Calculated properties

Fe5 Si3 (P6_3/mcm), Ni_Si, 1 in 12 by HSE => average DOS within approximately ±0.4 eV of the Fermi level 0.240 states/eV per atom, DOS spin polarization near EF -31.48 %, net spin magnetic moment per cell 48.61 μ_B, largest single-site spin moment (m_max) 3.184 μ_B
Al3 Pt1 Ta1 Ti1 (Amm2), Ni_Pt, 1 in 6 by r²SCAN+rVV10 => average DOS within approximately ±0.4 eV of the Fermi level 0.459 states/eV per atom
Mo2 S8 V1 W1 (P-6m2), O_i (q = 0), 36-atom cell by r²SCAN+D3(BJ) => average DOS within approximately ±0.4 eV of the Fermi level 0.109 states/eV per atom, DOS spin polarization near EF -45.57 %, net spin magnetic moment per cell 2.888 μ_B, largest single-site spin moment (m_max) 0.945 μ_B
Cu3 Si2 Sr1 (P6_3/mmc), Ge_Si, 1 in 12 by GGA-PBEsol => average DOS within approximately ±0.4 eV of the Fermi level 0.371 states/eV per atom